Simulation summary

Within HSE06, a Ti substitutional on Hf (Ti(Hf)) in HfZrO4 (space group #7) (polar orthorhombic phase, Hf and Zr in alternate (001) planes, charge +2, spin 1, about C1 symmetry, nucleus: Zr with 7 O at 2.10 to 2.23 Å, 2.19 Å from the atom with the most spin) (remark: hardly checked against measurements for such a metal; a lower, rearranged state exists; the isotropic part is numerically unsure by about 3 MHz; the isotropic part lacks core polarization) is found to have a smallest-magnitude principal value of the ⁹¹Zr hyperfine tensor of 5.65 MHz, a ⁹¹Zr hyperfine interaction tensor eigenvalue of second-largest magnitude of 6.08 MHz and a ⁹¹Zr principal hyperfine coupling constant of largest magnitude of 6.67 MHz.

A N substitutional on O (N(O)) in monoclinic ZrO2 (charge 0, spin 1/2, on the O site with 3 Zr at a mean 2.09 Å, about C1 symmetry, nucleus: Zr with 6 O at 2.07 to 2.28 Å and 1 N at 2.12 Å, 2.12 Å from the atom with the most spin) was studied in HSE06 (remark: this charge is never the stable one; the isotropic part is numerically unsure by about 3 MHz; the isotropic part lacks core polarization), where its smallest-magnitude principal value of the ⁹¹Zr hyperfine tensor equals 9.71 MHz, its ⁹¹Zr hyperfine interaction tensor eigenvalue of second-largest magnitude equals 14.8 MHz and its ⁹¹Zr principal hyperfine coupling constant of largest magnitude equals 15.6 MHz.